First-principles data

HSE06 hybrid DFT run on KNdPdO3 in C2/m (remark: 4f levels left out) finished: calculated band gap = 2.4 eV